Formula; Symmetry; Case; Method; Remark; Result
Cu2CdSiS4; Pmn21; Nb substituting for Si, 1 in 4; r2SCAN+rVV10; -; "net spin moment of the cell 1 μB; largest spin moment on one atom 0.526 μB"
LaZrPd2Sb2; P-3m1; -; DFT-r2SCAN; -; energy of formation -1.02 eV/atom
Cs₂SrMnBr₆ (101̄0); P3̄m1, No. 164; 6.7 Å thick film; r2SCAN+rVV10; -; ionization energy 5.37 eV
MoAl₄ (101); I4/m, No. 87; 12.4 Å thick film; PET-OMat-S (machine-learned potential); -; surface energy 1.55 J/m2
Bi₂Sb₂S₃Se₃; Pmc2₁, No. 26; two-dimensional structure, N = 2 layers; r2SCAN+D3(BJ)+SOC; doubtful; hole mass (harmonic mean over directions) 0.567 m_e
CaPd₂SiP; I4mm, No. 107; -; PET-OMAD-S (machine-learned potential); -; energy of formation -0.92 eV/atom
Mo₂Ru₃Co₂; P3m1, No. 156; -; PBEsol+DMFT; -; "largest lasting moment of a d shell in the paramagnet 0.810 μB; largest instantaneous moment of a d shell 1.762 μB"
LaRu₂GeSi (100); I4mm, No. 107; 4.2 Å thick film; r2SCAN+SOC; -; density of states within about 0.2 eV of the Fermi level 0.780 states/eV per atom
SrPdIn₂Ga₂; Cmc2₁, No. 36; -; DFT-PBEsol; -; volume 21.8 Å³/atom
ZrAsS (100); Immm, No. 71; 8.9 Å thick film; DFT-PBEsol; -; density of states within about 0.2 eV of the Fermi level 0.130 states/eV per atom
SrAgCu; I4̄m2, No. 119; -; PET-MAD-S 1.6 (machine-learned potential); -; lowest optical phonon at the zone centre (negative if imaginary) 70.18 cm⁻¹
MgCd₂S₂Se (100); Imm2, No. 44; 6.2 Å thick film; MACE-MPA-0 (machine-learned potential); -; surface energy 0.41 J/m2